Simulation summary

ωB97M(2)//PBE0-D3(BJ) predicts that the gas-phase reaction SeEt2 + H2O → SeEt(OH) + C2H6 (remark: not checked against measurements; the barrier from the reactants' complex may be much higher) has an apparent enthalpy barrier of the single step at 298 K, relative to infinitely separated reactants of 360.1 kJ/mol.

transition-state theory on rev-vdW-DF2//r2SCAN+rVV10 predicts that the etch step (*O)Si(OH)3 + H2O(g) + H2O(g) → *OH + H2O(g) + Si(OH)4(g) (H2O breaking the last Si-O back bond, with a second H2O as the proton's relay; once the site has reacted with 2 H2O) on amorphous SiO2 with 4.1 OH per nm² (at the Si that starts bonded to O at 1.61, O at 1.61, O at 1.63 and O at 1.65 Å, whose 1.63 Å bond breaks, 1.45 nm² cell) (remark: r2SCAN+rVV10 missed its lab check on barriers; a higher saddle may lie on the way; one patch of a glass that a learned potential made; one site of one small amorphous model; the products lie above the transition state; the surface is metastable, as it has a lower form) has a log10(k/s⁻¹) for barrier crossing from the adsorbed state at 25 °C of -14.2, a log10(k/s⁻¹) for barrier crossing from the adsorbed state at 250 °C of -3.8 and a log10(k/s⁻¹) for barrier crossing from the adsorbed state at 600 °C of 1.7.

r2SCAN+rVV10 gives perovskite-phase GdScO3 (coherently strained (001) film, biaxial ε∥ = +2%, P21/m symmetry) (remark: not checked against measurements) an average bond length dav of Gd of 2.363 angstrom, a minimum bond length around Gd of 2.254 angstrom, a CN_eff(Gd) of 5.9, a maximum displacement of gadolinium atoms from their ideal sites of 0.37 angstrom, an average bond length dav of Sc of 2.110 angstrom and a minimum bond length around Sc of 2.059 angstrom.

PBEsol ΔSCF on r2SCAN+rVV10 geometries predicts that a surface Ti atom (bonded to 6 Si, and to N of the adsorbate; 0.1 Å below the adsorbate-free surface's top heavy atom) beside adsorbed atomic N on bare C54-TiSi2(001) (coverage 0.64 per nm²) (remark: its lab check passed, but had no case like this; the thin slab distorts; the surface is metastable, as it has a lower form) has a ΔEB(Ti 2p3/2) relative to the substrate line of 0.50 eV.

DD-RSH-CAM gives tantalum at an interstitial site (Ta(i)) in alpha-Si3N4 [P31c] (remark: a lower state may be missing; spin-orbit coupling matters here, and is left out; less sure for a partly filled d or f shell; this method missed its lab check) a transition level ε(3+/2+) measured from the VBM of 2.71 eV, a transition level ε(3+/2+) measured down from the CBM of 4.54 eV, a transition level ε(2+/1+) measured from the VBM of 3.42 eV, a transition level ε(2+/1+) measured down from the CBM of 3.83 eV, a transition level ε(1+/1-) measured from the VBM of 5.41 eV and a transition level ε(1+/1-) measured down from the CBM of 1.84 eV.

TASK on r2SCAN+rVV10 geometries gives a shorted capacitor of tetragonal (P4mm) PbTiO3 (001) between IrO2-ended SrIrO3(001) electrodes (17 cation planes thick, ending in PbO, cubic perovskite SrIrO3 strained to fit the film, abrupt single-domain model) (remark: the same calculation in HSE06 missed its lab check; a band edge is near the Fermi level in r2SCAN+rVV10, so carriers may spill into the film) an electron barrier height for polarization directed away from the interface of 1.55 eV, an electron barrier Φe at the interface with positive bound polarization charge of 0.31 eV, a hole Schottky barrier height with polarization pointing away from the interface of 0.96 eV and a Φp (P pointing toward the interface) of 2.20 eV.

HSEsol predicts that a pair made of a fluorine-on-oxygen substitution and a magnesium monovacancy (FO–VMg) in periclase (MgO) (lowest-energy structure taken separately for each charge) (remark: the supercell may bias an open shell's anisotropy; not checked against measurements) has a lowest eigenvalue of the elastic dipole tensor in charge state 0 (positive for lattice expansion) of -1.0 eV, an intermediate eigenvalue of the elastic dipole tensor in charge state 0 (positive for lattice expansion) of 3.1 eV and a largest principal value of the elastic dipole tensor in charge state 0 (positive for lattice expansion) of 3.1 eV.

a collision-limit estimate on ωB97M-V//PBE0-D3(BJ) with Lindemann falloff gives the gas-phase reaction Al(CH3O)Cl2 → Al(HCHO)Cl2 + H (remark: not checked against measurements) an upper bound on the rate constant as log10(k/s⁻¹), 300 °C, 100 Pa N2 of -18.8.

rev-vdW-DF2 gives adsorbed SiH3OC(CH3)(CHC(CH3)(O)) on IrSi(011) (Si termination, lattice parameters b < a < c) (remark: this method missed its lab check; a lower, chelated state may have been missed) a binding energy to the surface (negative if bound) of -1.82 eV and a formation energy relative to CH4(g), H2O(g), SiH4(g) and H2(g) of 3.33 eV.

a collision-limit estimate on CCSD(T)//PBE0-D3(BJ) gives the gas-phase reaction Mg(acac)2(NHMe2) → Mg(acac)2 + HNMe2 (acac: acetylacetonato) (remark: not checked against measurements) a log10 k∞ (s⁻¹), upper bound, 200 °C of 10.2, a log10 k∞ (s⁻¹), upper bound, 300 °C of 11.5 and a log10 k∞ (s⁻¹), upper bound, 400 °C of 12.5.

r2SCAN on HSE06 geometries gives a boron–nitrogen divacancy (VB–VN) in BN [F-43m] (charge +2, spin 1, about C3v symmetry, nucleus: B with 4 N at 1.56 to 1.57 Å, 2.9 Å from the atom with the most spin, mean of 6 alike) (remark: in a test radical the isotropic part was over 25% off the all-electron value) an isotropic component of the boron-11 hyperfine interaction of -1.31 MHz and a b(¹¹B) (A∥ = a + 2b) of 0.35 MHz.

r2SCAN+rVV10//rev-vdW-DF2 gives cyclo-C(C)CCC(C)CHCH adsorbed on Ru(10-15) (remark: the same calculation in rev-vdW-DF2 missed its lab check) an energy of formation from CH4(g) and H2(g) of 9.90 eV.

DFT-r2SCAN predicts that an In atom (bonded to 5 O; to 6 O without the defect; 3.46 Å from the defect) at interstitial H (charge -1; as H on metal; nearest metals Zn at 1.7 Å, Zn at 1.7 Å, Ga at 2.2 Å, In at 2.8 Å and In at 3.0 Å) in a-InGaZnO4 (remark: such values missed their lab check, which had only other elements; a learned potential made the glass; usually not the lowest form at this charge) has a ¹¹⁵In NQCC (C_Q) of 255 MHz and an asymmetry ηQ of the quadrupole coupling tensor of 0.39.

harmonic transition-state theory on RPBE//rev-vdW-DF2 predicts that the reaction CH2OH* → CH2* + OH* on Si-terminated MnP-type RhSi(011) (axes b < a < c) has a lg(k_fwd/s⁻¹) at 200 °C of 5.1, a lg(k_fwd/s⁻¹) at 300 °C of 6.3, a lg(k_fwd/s⁻¹) at 400 °C of 7.2 and a log10 of the reverse rate coefficient in s⁻¹ per surface site at 300 °C, for unit coverages of the reacting species of -2.7.

scalar-relativistic CCSD(T) gives an isolated pair of neutral Sc and Tc atoms (lowest electronic state found, classical scattering by the repulsive part of the potential, by centre-of-mass energy) (remark: not checked against measurements; less sure, as one determinant describes the pair poorly) a σMT(E = 100 eV) of 3.68 Å², a σMT(E = 300 eV) of 2.38 Å² and a σMT(E = 1000 eV) of 1.32 Å².

B2GP-PLYP-D3(BJ)//ωB97X-D3(BJ) gives gaseous InHBr (name: bromohydridoindium) (remark: not checked against measurements) a vertical ionization energy of 8.24 eV, an AIE of 7.24 eV, an EA_v of 1.71 eV, an adiabatic EA of 2.22 eV and a vertical detachment energy of the anion of 2.51 eV.

ωB97X-D3(BJ) predicts that gaseous GaMe(AsH3)⁺ (doublet, cation of: (arsine)(methyl)gallium) has a gallium–carbon distance of 1.975 angstrom, a gallium–arsenic distance of 2.617 angstrom and an arsenic–gallium–carbon angle of 111 deg.

LAK + Boltzmann transport with a constant mean free path gives LiRh2Si2 [P4/mbm] (structure optimized with r2SCAN) (remark: not checked against measurements) a transverse orbital magnetoresistance Δρ/ρ at Bλ = 100 T nm (averaged over three axes) of 1.9 %, a transverse orbital magnetoresistance Δρ/ρ at Bλ = 1000 T nm (averaged over three axes) of 40 %, a three-axis-averaged longitudinal orbital magnetoresistance at Bλ = 100 T·nm of 0.94 % and a three-axis-averaged longitudinal orbital magnetoresistance at Bλ = 1000 T·nm of 19 %.

HSE06 on r2SCAN geometries predicts that an O atom (neighbours Zn at 1.89 Å (which has 3 O), In at 2.09 Å (4 O), In at 2.13 Å (6 O); 3.0 Å from the defect) at an O vacancy holding one H (charge -1; as H on metal; the missing O was bonded to 1 In and 3 Zn; nearest metals Zn at 2.0 Å, Zn at 2.1 Å, Zn at 2.4 Å, In at 2.5 Å and Zn at 3.1 Å) in amorphous indium zinc oxide with an atomic In:Zn ratio of 1:3 (remark: such values missed their lab check; a learned potential made the glass; it may ionize in a larger cell; metals trap two of the electrons, and in HSE06 such forms are almost never as stable as charge +1; includes a lasting rearrangement of the glass) has a ¹⁷O NMR quadrupolar coupling parameter C_Q of 5.15 MHz and an asymmetry ηQ of the quadrupole coupling tensor of 0.72.

HISS predicts that a molybdenum-on-hafnium substitution (MoHf) in m-HfO2 (M_tot = 2 μ_B at q = 0, M_tot = 3 μ_B at q = -1) (remark: this method missed its lab check) has a transition level ε(0/1-) measured from the VBM of 4.40 eV and a transition level ε(0/1-) measured down from the CBM of 2.18 eV.

DFT-PBEsol predicts that wurtzite GaN co-doped with Be (16.7% of cation sites) and Si (16.7% of cation sites) (fully relaxed, single Ga32Be8Si8N48 SQS) (remark: not checked against measurements) has an ε11^S (static, ⊥ c) of 10.41 and a static relative permittivity εr along c at constant strain of 11.39.

DFT-r2SCAN predicts that strontium-doped HfO2 in the polar Pca2_1 phase, Sr on 9.38% of cation sites with compensating V_O on 4.69% of O sites (fully relaxed, single Hf29Sr3O61 SQS) (remark: not checked against measurements; the polar phase is strongly distorted; uncertain, as one strain is very soft) has an isotropic aggregate bulk modulus, (KV + KR)/2 of 177 GPa and a GH of 82 GPa.

ωB97M-V/SMD//B3LYP-D4 predicts that the wet-etch reaction in which aqueous HF2⁻ breaks the Si-Si bond of silicon modeled as a SiH2(OH)-Si(OH)3 cluster (3 extra explicit H2O, [etchant] = 1 M, associative pathway) (remark: this method missed its lab check) has a reactant complex (RC) electronic energy relative to infinitely separated reactants of -65.3 kJ/mol, an electronic energy of TS1 (Si–F bond formation and H transfer) relative to the separated reactants of -17.0 kJ/mol, a relative electronic energy of the first intermediate (adduct, separated reactants = 0) of -80.1 kJ/mol, an electronic energy at the second saddle point (forming Si···F bond) with the separated reactants taken as zero of -9.9 kJ/mol, an electronic energy of the adduct intermediate IM2 with respect to the separated reactants of -39.4 kJ/mol and an electronic energy of the third transition state relative to the separated reactants (Si-Si breaks) of -8.2 kJ/mol.

DFT-HSE06 gives a pair made of fluorine at an interstitial site and hydrogen at an interstitial site (F(i)–H(i)) in m-ZrO2 (charge -1, spin 1/2, about C1 symmetry, nucleus: Zr with 7 O at 2.08 to 2.27 Å, 3.24 Å from the atom with the most spin) (remark: not checked against measurements; this charge is never the stable one) a quadrupole interaction constant eQV_zz/h for zirconium-91 of -15.9 MHz and an asymmetry of the EFG tensor of 0.24.

DFT-r2SCAN predicts that an H atom (of a hydroxyl; nearest O at 0.967 and 2.48 Å; its O has Zn at 1.94 Å (which has 4 O), Zn at 2.08 Å (4 O), Zn at 2.12 Å (4 O)) at interstitial H (charge +1; as a hydroxyl; nearest metals Zn at 2.4 Å, Zn at 2.6 Å, Zn at 2.6 Å, Zn at 2.6 Å and Zn at 2.7 Å) in amorphous gallium zinc oxide with an atomic Ga:Zn ratio of 1:5 (remark: such values missed their lab check, which had only other elements; a learned potential made the glass) has an electric quadrupole coupling constant C_Q of the ²H nucleus of 0.298 MHz and an asymmetry ηQ of the quadrupole coupling tensor of 0.04.

r2SCAN+rVV10 with PBEsol's Born charges and ε∞ predicts that rutile-structured TiO2 with 2 yttrium substituted for titanium and 1 missing oxygen atom per 8 formula units (min-energy config. found, (110) film, 0% biaxial strain, SG Imm2, ideal rutile axes, a ≤ b, monodomain, 0 K, const. strain) (remark: this method missed its lab check; for one orientation of the dopants; undoped rutile TiO2 comes out much too soft) has a minimum principal static relative permittivity of 13.6, a principal static dielectric constant ε2 (ε1 ≤ ε2 ≤ ε3) of 44.5 and a largest principal static dielectric constant of 45.1.

LAK on r2SCAN geometries predicts that an O atom (bonded to 1 In, 1 Ga and 2 Zn; 2.85 Å from the defect) at interstitial H (charge +1; as a hydroxyl; nearest metals Zn at 2.4 Å, In at 2.5 Å, Ga at 2.5 Å, Ga at 2.5 Å and Zn at 2.6 Å) in amorphous In-Ga-Zn oxide (In:Ga:Zn = 2:1:2) (remark: such values missed their lab check; a learned potential made the glass; the sign means little, as η is near 1) has a ¹⁷O NMR quadrupolar coupling parameter C_Q of -2.49 MHz.

DFT-r2SCAN predicts that an In atom (bonded to 6 O; 3.97 Å from the defect) at an O vacancy holding one H (charge -1; as H on metal; the missing O was bonded to 3 In and 1 Zn; nearest metals In at 1.7 Å, In at 2.1 Å, In at 2.5 Å, In at 2.7 Å and Zn at 3.7 Å) in a-In–Ga–Zn–O with cation ratio In:Ga:Zn = 3:1:2 (remark: not checked against measurements; a learned potential made the glass; it may ionize in a larger cell; metals trap two of the electrons, and in HSE06 such forms are almost never as stable as charge +1; without the cell's charged background, about 0.2 eV higher per unit of positive charge; with the core hole its sign may differ) has an In 1s binding energy shift without final-state effects, relative to the In average in the defect-free film of -0.20 eV and an initial-state In 1s core-level binding energy shift relative to the same atom in the defect-free structure of 0.03 eV.

CCSD(T)//ωB97X-D3(BJ) predicts that the gas-phase ion-pair formation e⁻ + AsH(tBu) → AsH⁻ + tBu⁺ + e⁻ (remark: not checked against measurements) has a thermochemical onset at 0 K of 8.00 eV.

a collision-limit estimate on ωB97M-V//PBE0-D3(BJ) gives the gas-phase reaction YCp3(OMe2) → YCp3 + Me2O (remark: not checked against measurements) a log10 k∞ (s⁻¹), upper bound, 200 °C of 11.8 and a log10 k∞ (s⁻¹), upper bound, 300 °C of 12.8.

ωB97M-V/SMD//B3LYP-D4 gives Si-O bond breaking by aqueous HF/HCl etchant in the Si(CH3)3-OSiH3 cluster model of low-k carbon-doped oxide (1 M pre-complexed etchant, +3 explicit H2O, direct reaction, no adduct formed) (remark: this method missed its lab check) an in vacuo electronic energy contribution to the free energy of activation at 25 °C of 7.1 kJ/mol, a continuum solvation component of the Gibbs free energy barrier at 25 °C of 14.5 kJ/mol, a zero-point correction to the Gibbs free energy barrier at 25 °C of 6.0 kJ/mol, a thermal enthalpy term in the activation free energy at 25 °C of 1.7 kJ/mol and an activation entropy term −TΔS‡ at 25 °C of 50.5 kJ/mol.

DFT-r2SCAN gives an O atom (bonded to 2 In and 2 Zn; 3.15 Å from the defect) at interstitial H (charge -1; as a hydroxyl; nearest metals Zn at 2.1 Å, In at 2.4 Å, Zn at 2.5 Å, Zn at 2.6 Å and Zn at 2.9 Å) in a-In–Ga–Zn–O with cation ratio In:Ga:Zn = 5:1:6 (remark: not checked against measurements; a learned potential made the glass; the structure isn't a minimum in HSE06; it may ionize in a larger cell; metals trap two of the electrons, and in HSE06 such forms are almost never as stable as charge +1; includes a lasting rearrangement of the glass; without the cell's charged background, about 0.2 eV higher per unit of positive charge; with the core hole its sign may differ) an O 1s binding energy shift without final-state effects, relative to the O average in the defect-free film of -0.06 eV and an initial-state O 1s core-level binding energy shift relative to the same atom in the defect-free structure of -0.07 eV.